Simulation summary

PBEsol+D3(BJ) gives Ag2AlInTe4 (silver aluminum indium telluride) in I-4 an electron effective mass m* of 0.06 m₀.